Calculated properties

Q: What does rSCAN give for Ti2Rh intermetallic (space group Fd-3m, cubic)?
A: The heat of formation is -0.02 eV/atom.

Task: estimate the PET-OMat-S+D3(BJ) (machine-learned potential) result for ordered Sn0.5Ge0.5AsSe (space group Pnna, orthorhombic).
Answer: heat of formation -0.13 eV/atom